formula; symmetry; case; theory; remark; density of states within about 0.2 eV of the Fermi energy [states/eV per atom]
trigonal AlAgTe2; P-3m1; +3% (0001) biaxial strain; rSCAN; doubtful; 0.100